At the r2SCAN+rVV10 level, the (110) surface of BiIn2Te4 [P4/nnc] (ending in half a plane of Bi over Te) shows an occupied surface-state level above the bulk VBM of 0.14 eV and a direction-averaged surface stress (tensile positive) of 0.0 N/m.